Computed values

Compound; Space group; Theory; Result; experiment
cubic IrSbTe; P2₁3; r2SCAN; "density 10.94 g/cm³; energy above competing phases -89 meV/atom; cohesive energy 4.46 eV/atom"; density 11.2 g/cm³ (pyrite type, 298 K, ordered, X-ray density)
ecandrewsite (ZnTiO₃); -; r2SCAN; "density 5.20 g/cm³; energy above competing phases 9 meV/atom; cohesive energy 5.59 eV/atom"; density 5.12 g/cm³ (298 K)
monoclinic LuAlB₂O₆; C2/c; r2SCAN; "density 6.28 g/cm³; energy above competing phases 32 meV/atom; cohesive energy 6.86 eV/atom"; -
PbSbF9; R-3; optB86b-vdW; "density 5.39 g/cm³; energy above competing phases 36 meV/atom"; -
tetragonal PbTeO₃; I4mm; rev-vdW-DF2; "density 6.65 g/cm³; energy above competing phases 155 meV/atom"; PbTeO3 (plumbotellurite, α, orthorhombic): density 7.2 g/cm³
tetragonal Sc-Mg-Ga compound Sc₂MgGa₂; P4/mbm; PBE; "density 4.18 g/cm³; energy above competing phases -17 meV/atom; cohesive energy 3.51 eV/atom; states at Fermi level 0.75 per eV per atom"; -
LaNi4Cd; F-43m; r2SCAN; "density 8.93 g/cm³; energy above competing phases 31 meV/atom; cohesive energy 4.15 eV/atom; states at Fermi level 0.46 per eV per atom"; -
YbPd2Pb; Fm-3m; r²SCAN+rVV10; "density 12.67 g/cm³; energy above competing phases -3 meV/atom; cohesive energy 4.23 eV/atom; states at Fermi level 1.50 per eV per atom"; -
tetragonal Ca-Pd-Sn compound CaPd₆Sn; P4/mmm; r2SCAN; "density 9.99 g/cm³; energy above competing phases 28 meV/atom; cohesive energy 4.25 eV/atom; states at Fermi level 0.41 per eV per atom"; -
orthorhombic calcium palladium germanide Ca₅Pd₂Ge; Fmmm; r2SCAN; "density 3.77 g/cm³; cohesive energy 3.39 eV/atom; states at Fermi level 0.702 per eV per atom"; -
orthorhombic copper magnesium fluoride CuMgF₄; Cmmm; r2SCAN; "density 4.00 g/cm³; energy above competing phases 48 meV/atom; cohesive energy 4.31 eV/atom"; -
rhombohedral copper cadmium iodide CuCdI₃; R3̄m; optB86b-vdW; density 5.79 g/cm³; -
trigonal BaMgSbH; P3m1; r²SCAN+rVV10; "density 4.67 g/cm³; energy above competing phases -53 meV/atom; cohesive energy 3.21 eV/atom"; -
alpha-ZrNCl; Pmmn; r²SCAN+D4; "density 3.90 g/cm³; energy above competing phases 50 meV/atom"; -
hexagonal tungsten mercury carbide W₁₂HgC₁₁; P6̄m2; r2SCAN; "density 15.91 g/cm³; energy above competing phases 60 meV/atom; cohesive energy 7.60 eV/atom; states at Fermi level 0.15 per eV per atom"; -
hexagonal La-Pt-In compound LaPtIn; P6̄2m; r2SCAN; "density 10.35 g/cm³; energy above competing phases -59 meV/atom; cohesive energy 5.10 eV/atom; states at Fermi level 0.76 per eV per atom"; -